Computed values

compound  symmetry  case  theory  result
La4CoZn  F-43m  -  r2SCAN  electrons outside the atoms per formula unit 0.07
Sc3Au2Al  P4/mmm  -  r2SCAN  field gradient Vzz (Au) -4.61 ×10²¹ V/m²; field gradient's asymmetry (Au) 0.00; quadrupole coupling size (Au) 61.0 MHz; highest NQR line (Au) 30.5 MHz
ZnInGaO$_4$ (IGZO)  No. 160  Gd dopant on a Ga site (Gd$_\text{Ga}$), Δμ at the growth limit of lowest defect ΔH$_f$  r²SCAN with HSE06 band edges  formation energy with Fermi level in mid gap 1.43 eV
BaV2TeO8  P21/c  V on Te's site  r²SCAN with HSE06 band edges  emission width at 300 K (electron capture at charge +1) 0.61 eV